- (100)-oriented Li<sub>3</sub>ClI<sub>2</sub> surface (Imm2, orthorhombic), 8.6 Å thick: BEEF-vdW electron affinity χ 2.35 eV
- (010)-oriented CdCu<sub>2</sub>SiSe<sub>3</sub>Te surface (Cm, monoclinic), 12.3 Å thick: HSE06 nearest-neighbor distance averaged over all atoms 2.379 Å, slab thickness d between the centres of the outermost atoms 12.24 Å, minimum interatomic distance 2.213 Å
- Au7Ag5 (C2/m), (010) surface, 8.6 Å film: PET-OMAD-S (machine-learned potential) surface energy per unit area 1.25 J/m²
- Rh4Ni (I4/mmm): PET-OMat-S (machine-learned potential) atomic volume 13.4 Å³ per atom
- WMo<sub>5</sub>N<sub>6</sub> (tungsten molybdenum nitride) (R32, rhombohedral): EV93 electronic DOS in a window of about ±0.4 eV centered on the Fermi energy 0.570 states/eV per atom
- intermetallic CaPd<sub>2</sub>Ga<sub>3</sub> (P6/mmm, hexagonal), point defect Y<sub>Ca</sub>, 1 out of 6: r2SCAN a-axis lattice constant 5.376 Å, cell length c 4.219 Å, ⟨d⟩ from the doped site to its 18 NNs 3.295 Å, volume change per atom -0.409 %
- TiCoAl (I4mm), neutral Co vacancy, 27-atom cell: PBEsol electronic DOS in a window of about ±0.4 eV centered on the Fermi energy 0.946 states/eV per atom
- Y<sub>2</sub>SnC (yttrium tin carbide) (P6<sub>3</sub>/mmc, hexagonal), (10-10) slab, 15.5 Å thick: WC (remark: doubtful: it includes the strain energy of another functional's geometry) surface energy per unit area 1.54 J/m²
- Ti<sub>3</sub>TaAl<sub>2</sub>C<sub>2</sub> (titanium tantalum aluminum carbide) (P3m1, trigonal), (11-20) slab, 6.1 Å thick: HSE06 electronic DOS in a window of about ±0.2 eV centered on the Fermi energy 0.375 states/eV per atom
- intermetallic Rh<sub>5</sub>Co<sub>8</sub>Ni<sub>3</sub> (P3m1, trigonal): r2SCAN (remark: doubtful: it includes the strain energy of another functional's geometry) ΔH<sub>f</sub> 0.05 eV atom⁻¹
- NiSeO3 (Pnma), (100) surface, 5.8 Å film: PBEsol (remark: not the ground state) ionization potential 6.16 eV
- (11-20)-oriented intermetallic WMo<sub>2</sub>Ru<sub>3</sub> surface (P-6m2, hexagonal), 5.5 Å thick: LDA electronic DOS in a window of about ±0.2 eV centered on the Fermi energy 1.090 states/eV per atom